First-principles data

## tetragonal Pd3IrSc4 [P4/mmm, no. 123], neutral iridium-on-scandium antisite defect (Ir(Sc)) (next to 4 Ir, 4 Pd and 6 Sc), 32-atom supercell
HISS results
DOS within ~0.4 eV of E_F: 0.431 states/eV per atom

## monoclinic Ga2In6As7Sb [Cm, no. 8], neutral arsenic-on-gallium antisite defect (As(Ga)) (site 2 of 2), 48-atom simulation cell, with respect to the elemental phases
mBEEF results
remark: doubtful: it includes the strain energy of another functional's geometry
formation energy: 1.68 eV

## Fe5PtPd3Ni [P4mm], (110) surface, 7.5 Å film
HSE03 results
calculated E_gap: 0.00 eV

## In5AlSb6 [P3m1], As substituting for Sb (site 4 of 6), 1 in 18
HSE06 results
remark: doubtful: it includes the strain energy of another functional's geometry
ΔE_sub: -0.07 eV